Computed values

* O-deficient site (V_O) with added H close to the a-Al2O3/a-InGa3Zn2O8 interface, a-InGa3Zn2O8 side of interface 1, d = 2.6 Å: HSE06 (remark: one site in one model; the passivant doesn't stay bonded at the defect; not checked against measurements) hydrogen binding energy with respect to interstitial H 5.5 Å into amorphous InGa3Zn2O8 (positive = bound), Fermi level at the conduction-band minimum of amorphous InGa3Zn2O8 -0.39 eV